Simulation summary

| Compound | Symmetry | Functional | Calculated band gap [eV] |
|---|---|---|---|
| GdAgO3 | Pbcm | HSE06 | 2.9 |
| Cu3PSe3S | Cm, #8 | HSE06 | 1.5 |